DFT results

## Ba2VAsO7 in P-1, random-alloy phase
HSE06 hybrid DFT results
computed band gap in the presence of spin-orbit coupling: 5.25 eV

## Al2CS(001) surface in I-42d, outermost layer half a plane of Al, subsurface CS, from the bulk band edges
HSE06 hybrid DFT results
CBM depth below vacuum: 3.29 eV

## anatase TiO2 in I41/amd, Y(Ti)-Mg(Ti) pair
r2SCAN meta-GGA results
(-1/-3) thermodynamic transition level above the valence band edge: 0.67 eV

## ThRu2Si2 in I4/mmm, dilute Sr solute
r2SCAN meta-GGA results
remark: it replaces Th
enthalpy of solution at saturation: 0.30 eV
solute relaxation volume: 2.0 Å³ per solute atom

## Al2MoO6 in P42/mnm, Al on Mo's site
r2SCAN with HSE06 band edges results
remark: further charges may be stable
unpaired electron count at charge -1: 0.00
unpaired electron count at charge -2: 1
unpaired electron count at charge -3: 0.00

## Sr3SbBO3 in P63/mmc, point defect Li(Sr), Wyckoff position 4f (1/3, 2/3, 0.61)
r2SCAN with HSE06 band edges results
remark: further charges may be stable
unpaired electron count at charge 0: 1
unpaired electron count at charge -1: 0.00

## Ca2FeAlPO3 in P4/nmm, neutral point defect V(P), μ_P at the P-rich limit
r2SCAN meta-GGA results
unrelaxed formation energy E_f: 3.74 eV
change in total magnetic moment: 0.1 μ_B

## TmNi2Al3(0001) surface in P6/mmm, outermost layer TmNi6Al3, subsurface Tm2Al6
r2SCAN meta-GGA results
vacuum work function: 4.46 eV

## InxSb1−xP (x = 0.945) in F-43m, random-alloy phase
r2SCAN+rVV10 results
average In–P bond length: 2.55 angstrom
average Sb–P bond length: 2.66 angstrom

## Sr3Mn2O8 in R-3m, (01-12) surface, ending in O over Sr, O and Mn, from the bulk band edges
HSE06 hybrid DFT results
CBM depth below vacuum: 2.64 eV

## ZrOTe in P4/nmm, point defect H(i)
r2SCAN+rVV10 with HSE06 band edges results
(+1/-1) thermodynamic transition level above the valence band edge: 0.38 eV
(+1/-1) thermodynamic transition level below the conduction band edge: 0.91 eV

## KNa2FeO3(100) surface in Pnma, outermost layer half a plane of Na4O2, subsurface KFeO
r2SCAN+U results
O surface-atom displacement along the outward normal, referenced to the slab center: -0.12 angstrom

## TaFeCoGa(110) surface in F-43m, outermost layer TaFeCoGa, subsurface TaFeCoGa
r2SCAN meta-GGA results
specific surface energy: 2.33 J m⁻²

## ZnxMg1−xAl2O4 (x = 0.5) in Fd-3m, random-alloy phase
r2SCAN meta-GGA results
average Zn–O bond length: 1.95 angstrom
average Mg–O bond length: 1.94 angstrom

## NdRhSi2(001) surface in Cmcm, outermost layer NdRhSi2, subsurface NdRhSi2
r2SCAN meta-GGA results
average surface stress (f_xx + f_yy)/2 (positive in tension): 2.0 N/m

## tetragonal PbTiO3 in P4mm, interstitial Ti
HSE06 hybrid DFT results
zero-phonon line for electron capture in charge state +4: 1.57 eV
Franck-Condon shift d_FC for capture of an electron by a center of charge +4: 1.08 eV
average phonon energy for electron capture in charge state +4: 38 meV
classical ΔE_b for nonradiative electron capture at charge +4: 0.06 eV

## La0.5Y0.5ScO3 in Pnma, random alloy
r2SCAN meta-GGA results
volume: 12.8 Å3/atom

## InSb1−xNx (x = 0.022) in F-43m, random-alloy phase
r2SCAN+rVV10 results
volume: 34.1 Å3/atom

## CdGeAsP in Cc, point defect O(As)
HSE06 hybrid DFT results
remark: further charges may be stable
(+1/-1) thermodynamic transition level above the valence band edge: 0.73 eV
(+1/-1) thermodynamic transition level below the conduction band edge: 0.30 eV

## WMoSe4 in Cmm2, F on Se's site, site 4e at 0 0.12 0.33
r2SCAN+rVV10 with HSE06 band edges results
zero-phonon line energy E_ZPL for capture of a hole by the defect with charge 0: 0.77 eV
Franck–Condon shift for hole capture at charge 0: 0.37 eV
mean phonon energy E_ph for capture of a hole by the 0 charge state: 21 meV
Huang–Rhys factor S (lower bound, hole capture, q = 0): 17.7
ΔE_b (classical, nonradiative hole capture, q = 0): 0.10 eV
E_em (radiative h⁺ capture, initial charge 0): 0.40 eV

## Pb3SnTe4 in P4/mmm, point defect V(Te), 1d site at (0.5, 0.5, 0.5)
r2SCAN+rVV10 with HSE06 band edges results
remark: further charges may be stable
zero-phonon line for electron capture in charge state +2: 0.33 eV
Franck-Condon shift d_FC for capture of an electron by a center of charge +2: 0.23 eV
average phonon energy for electron capture in charge state +2: 9 meV
Huang–Rhys factor (lower bound) for electron capture in the +2 charge state: 25.9
classical ΔE_b for nonradiative electron capture at charge +2: 0.01 eV

## Ag3VSe3S in R3m, Fe on V's site, in the growth that favours it most
r2SCAN+rVV10 with HSE06 band edges results
formation energy (E_F = E_g/2): 0.90 eV

## InSb2S4F(20-1) surface in C2/m, outermost layer S, subsurface Sb
r2SCAN+rVV10 results
offset of the empty surface band minimum below the bulk CBM: 0.34 eV
average surface stress (f_xx + f_yy)/2 (positive in tension): 0.4 N/m

## half-Heusler MgPtSb(100) surface in F-43m, outermost layer Pt, subsurface MgSb and, on the other side, outermost layer MgSb, subsurface Pt
r2SCAN meta-GGA results
mean surface excess energy per unit area: 1.18 J m⁻²
azimuthally averaged mean surface stress (tensile > 0): 0.2 N/m

## InAsS3 in Pnma, S on As's site
r2SCAN+rVV10 with HSE06 band edges results
unpaired electron count at charge +1: 0.00
unpaired electron count at charge 0: 1
unpaired electron count at charge -1: 0.00

## KLi3PbO4(114) surface in P-1, outermost layer KLi3PbO4, subsurface KLi3PbO4, from the bulk band edges
HSE06 hybrid DFT results
VBM depth below vacuum: 6.10 eV

## Y2ZnO4 in C2/m, point defect Zn(i)
HSE06 hybrid DFT results
remark: further charges may be stable
(+2/0) thermodynamic transition level above the valence band edge: 2.62 eV
(+2/0) thermodynamic transition level below the conduction band edge: 2.01 eV

## SrP2(010) surface in P21/c, outermost layer half a plane of Sr, subsurface P, from the bulk band edges
HSE06 hybrid DFT results
VBM depth below vacuum: 3.21 eV

## cuprite Cu2O, Mg(Cu)-Cl(O) pair
HSE06 hybrid DFT results
remark: Cl_O–Mg_Cu can rearrange into a lower defect; the host may rearrange around Cl_O(-1); the host may rearrange around Mg_Cu(-1)
E_b (E_F at the CBM, energy cost of separating the pair): 0.51 eV

## SrSiN2 in P21/c, point defect O(N), Wyckoff position 4e at (0.29, 0.09, 0.92)
r2SCAN with HSE06 band edges results
remark: further charges may be stable
zero-phonon line energy E_ZPL for capture of a hole by the defect with charge -1: 3.00 eV
Franck–Condon shift for hole capture at charge -1: 0.99 eV
mean phonon energy E_ph for capture of a hole by the -1 charge state: 72 meV
Huang–Rhys factor S (lower bound, hole capture, q = -1): 13.7
ΔE_b (classical, nonradiative hole capture, q = -1): 1.02 eV
E_em (radiative h⁺ capture, initial charge -1): 2.01 eV

## tetragonal spinel CuMn2O4
r2SCAN+U results
minimum manganese–oxygen bond distance d_min: 1.95 angstrom
minimum copper–oxygen bond distance d_min: 1.98 angstrom

## α-Bi2Ti4O11(20-1) surface, outermost layer O (out of BiTiO2), subsurface BiTiO (out of BiTiO2) and O
r2SCAN meta-GGA results
specific surface energy: 0.96 J m⁻²